Calculated properties

* rutile SnO2 [P42/mnm], Cd on Sn's site, charge +1, spin 3/2, about C1 symmetry, nucleus: Sn with 6 O at 2.05 to 2.07 Å, 3.77 Å from the atom with the most spin, mean of 2 alike: HSE (remark: the isotropic part lacks core polarization) principal ¹¹⁹Sn hyperfine coupling constant of smallest magnitude 46.7 MHz, principal ¹¹⁹Sn hyperfine coupling constant of intermediate magnitude 49.5 MHz, A(¹¹⁹Sn) principal value (largest in magnitude) 50.2 MHz
* diamond (C), Sn-Mg pair (Sn$_{\mathrm{C}}$–Mg$_{\mathrm{C}}$), charge +2, spin 1, about C3v symmetry, nucleus: Sn with 6 C at 2.01 to 2.29 Å and 1 Mg at 2.25 Å, part of the defect, 2.01 Å from the atom with the most spin: HSE (remark: probably depends on the cell's size; the isotropic part lacks core polarization) principal ¹¹⁹Sn hyperfine coupling constant of smallest magnitude 870 MHz, principal ¹¹⁹Sn hyperfine coupling constant of intermediate magnitude 870 MHz, A(¹¹⁹Sn) principal value (largest in magnitude) 926 MHz
* hexagonal GaN, vacancy-Sn pair (Va$_{\mathrm{Ga}}$–Sn$_{\mathrm{Ga}}$), charge 0, spin 1, about Cs symmetry, nucleus: Sn with 4 N at 1.98 to 2.11 Å, part of the defect, 4.62 Å from the atom with the most spin: HSE (remark: the isotropic part lacks core polarization) principal ¹¹⁹Sn hyperfine coupling constant of smallest magnitude 12.8 MHz, principal ¹¹⁹Sn hyperfine coupling constant of intermediate magnitude 14.8 MHz, A(¹¹⁹Sn) principal value (largest in magnitude) 15.1 MHz
* monoclinic HfO2 [P21/c], Sn on Hf's site next to Zr on Hf's site, charge -1, spin 1/2, about C1 symmetry, nucleus: Sn with 6 O at 2.07 to 2.36 Å, part of the defect and with the most spin: HSE (remark: this charge is never the stable one; the isotropic part lacks core polarization) principal ¹¹⁹Sn hyperfine coupling constant of smallest magnitude -25619 MHz, principal ¹¹⁹Sn hyperfine coupling constant of intermediate magnitude -25628 MHz, A(¹¹⁹Sn) principal value (largest in magnitude) -25830 MHz